At the r²SCAN level, VReN3 (vanadium rhenium nitride) [Cmcm] shows a bulk modulus K of 285 GPa.